Crystal	Case	Method	Remark	Result
In-Zn-O in the amorphous phase (In:Zn at. ratio 1:1)	Zn atom (bonded to 4 O; 3.67 Å from the defect) at an O vacancy (charge 0; the missing O was bonded to 1 In and 3 Zn; nearest metals In at 1.5 Å, Zn at 1.7 Å, Zn at 2.4 Å, Zn at 2.4 Å and In at 3.4 Å)	r²SCAN	such values missed their lab check; a learned potential made the glass	C_Q (e²qQ/h) of ⁶⁷Zn -15.1 MHz; electric field gradient asymmetry parameter 0.44
TaNBr₃* dissociation into TaBr₃* and N* on the N-terminated ε-TaN(10-11) surface	-	rev-vdW-DF2	this method missed its lab check; the saddle has no imaginary mode on a rigid slab; the barrier may be too low, as DFT didn't follow the whole path	intrinsic activation energy of the surface step, from the adsorbed reactant 1.70 eV
Si₃Ge:As (P-4m2, [As] = 1.9×10²⁰ cm⁻³, 1.56% of Ge sites)	atomically ordered alloy, neutral dopants on a regular lattice, r2SCAN cell of the dopant-free crystal, SOC off	r²SCAN	not checked against measurements; the sampled k-points may miss some valleys	E_F − E_CBM 0.231 eV
perovskite SrTiO3 with 3 Ba for Sr in 4 formula units	lowest arrangement found, (110) film at +2% biaxial strain, space group Pm, pseudocubic axes a ≤ b	LDA	not checked against measurements; for one orientation of the dopants; the cell is polar, so this may be a frozen ferroelectric's response; omits the quantum motion that keeps real SrTiO3 non-polar; includes local shifts around the defects	polarization estimated from nominal ionic charges 23.9 μC/cm2